{"formula": "(100)-oriented V₅Ru₂ surface", "sg": "C2/m", "case": "13.9 Å film", "xc": "HSE06", "workfunction [eV]": 3.98}
{"formula": "Sc2HfIn3", "sg": "P4/mmm", "case": "(110) surface, 6.7 Å film", "xc": "HSE12s", "workfunction [eV]": 3.95}
{"formula": "CoCu₂Al₄", "case": "thin film exposing the (100) face, about 12 Å thick (on the ordered crystal's own axes), with Sn for the outermost Al", "xc": "SCAN+rVV10", "workfunction [eV]": 4.27}
{"formula": "(101̄0)-oriented Ni₂Cu₇ surface", "sg": "P3̄1m", "case": "11.2 Å film", "xc": "LDA", "workfunction [eV]": 4.84}
{"formula": "(110)-oriented Au₄Al₃ surface", "sg": "I4/mmm", "case": "12.2 Å film", "xc": "optB86b-vdW", "workfunction [eV]": 4.81}
{"formula": "MgPtIn", "case": "thin film exposing the (100) face, about 14 Å thick, with Al for the outermost In", "xc": "BEEF-vdW", "workfunction [eV]": 4.02}
{"formula": "(010)-oriented TiV₂WN₂ surface", "sg": "Imm2", "case": "6.3 Å film", "xc": "r2SCAN", "workfunction [eV]": 3.87}
{"formula": "MoIr3Al2", "sg": "P4/mmm", "case": "(110) surface, 8.1 Å film", "xc": "vdW-DF3-opt1", "workfunction [eV]": 5.03}
{"formula": "(010)-oriented Pd₅Te surface", "sg": "C2/m", "case": "7.9 Å film", "xc": "HSE06", "workfunction [eV]": 4.48}
{"formula": "Ni₂SnSb", "case": "thin film exposing the (010) face, about 10 Å thick (on the ordered crystal's own axes), with Ge for the outermost Sn", "xc": "r2SCAN", "workfunction [eV]": 4.60}
{"formula": "(010)-oriented Ti₂VN₃ surface", "sg": "P2₁/m", "case": "8.8 Å film", "xc": "optB88-vdW", "workfunction [eV]": 3.34}
{"formula": "GaAlP2", "sg": "R-3m", "case": "(0001) surface, 12.9 Å film", "xc": "LDA", "workfunction [eV]": 4.56}
{"formula": "(100)-oriented NbMn₄P₂ surface", "sg": "P4₂/mnm", "case": "6.7 Å film", "xc": "PBEsol", "remark": "doubtful", "workfunction [eV]": 4.11}
{"formula": "(001)-oriented Pd₄P surface", "sg": "I4₁/a", "case": "11.1 Å film", "xc": "PBEsol", "workfunction [eV]": 4.60}
{"formula": "Mg2LaSnGe", "case": "(100) film, about 9 Å thick, with In for the outermost Mg", "xc": "r2SCAN", "workfunction [eV]": 3.63}
{"formula": "(110)-oriented MoMnIrSi surface", "sg": "F4̄3m", "case": "4.2 Å film", "xc": "r2SCAN", "remark": "doubtful", "workfunction [eV]": 4.59}
{"formula": "(100)-oriented SrCo₂Ga₅ surface", "sg": "Immm", "case": "7.9 Å film", "xc": "r2SCAN+rVV10", "workfunction [eV]": 4.15}
{"formula": "(110)-oriented RuPt₃ surface", "sg": "P4/mmm", "case": "9.7 Å film", "xc": "r2SCAN", "workfunction [eV]": 5.49}
{"formula": "(110)-oriented HfPdCu surface", "sg": "I4mm", "case": "7.1 Å film", "xc": "r2SCAN+SOC", "workfunction [eV]": 4.34}
{"formula": "NbSiC2", "sg": "Pmn21", "case": "(100) surface, 7.9 Å film", "xc": "r2SCAN+D3(BJ)-ATM", "workfunction [eV]": 4.18}
{"formula": "(101)-oriented ordered ScIn₀.₈Ga₀.₂ surface", "sg": "P4/mmm", "case": "9.4 Å film", "xc": "r2SCAN", "workfunction [eV]": 3.57}
{"formula": "CoCu", "sg": "R-3m", "case": "(10-11) surface, 8.5 Å film", "xc": "r2SCAN", "workfunction [eV]": 4.76}
{"formula": "InBi (indium bismuthide)", "case": "thin film exposing the (010) face, about 8 Å thick (on the ordered crystal's own axes), with Ga for the outermost In", "xc": "TASK", "remark": "doubtful: the run may have ended in a false, metastable or unconverged electronic or spin state", "workfunction [eV]": 4.00}
{"formula": "(100)-oriented Au₆Ag₂Zn₃ surface", "sg": "C2/m", "case": "9.2 Å film", "xc": "HSE06", "workfunction [eV]": 4.50}
{"formula": "(010)-oriented Ti₂HfMoC₄ surface", "sg": "C2/m", "case": "7.7 Å film", "xc": "mBEEF", "workfunction [eV]": 3.85}
{"formula": "(101̄1)-oriented Ni₂CuAl₄ surface", "sg": "R3̄m", "case": "10.4 Å film", "xc": "r2SCAN-L", "workfunction [eV]": 4.36}
{"formula": "Ta2W2C3Si", "sg": "C2/m", "case": "(010) surface, 7.7 Å film", "xc": "HSE12s", "workfunction [eV]": 4.38}
{"formula": "(111)-oriented AuCu3-type YbIn₃ surface", "case": "13.2 Å film", "xc": "LDA", "workfunction [eV]": 4.01}
{"formula": "La2PdIn2", "sg": "C2/m", "case": "(010) surface, 8.0 Å film", "xc": "HSE06", "workfunction [eV]": 2.95}
{"formula": "(112̄0)-oriented MgZn₂N₂ surface", "sg": "P3̄m1", "case": "5.0 Å film", "xc": "LDA", "workfunction [eV]": 5.18}
{"formula": "(110)-oriented Li₈Pb₃ surface", "sg": "C2/m", "case": "4.0 Å film", "xc": "r2SCAN+rVV10+SOC", "workfunction [eV]": 2.86}
{"formula": "(101̄0)-oriented Sc₃RuCo₂Sn₃ surface", "sg": "P6̄2m", "case": "6.4 Å film", "xc": "r2SCAN", "workfunction [eV]": 3.82}